| crystal | space group | method | result |
|---|---|---|---|
| Na2MgZnP2 | P-6m2 | r2SCAN meta-GGA | crystal density 2.62 g/cc; cohesion energy 2.58 eV per atom |
| BaCu6O4 | P21/c | r²SCAN+U | total magnetic moment per atom 0.00 μ_B/atom |
| HgIn4P5 | I-4 | r²SCAN+rVV10 | formation energy -0.17 eV per atom |
| PbSnC4N2H16I6 | P1 | optB86b-vdW | total magnetic moment per atom 0.00 μ_B/atom |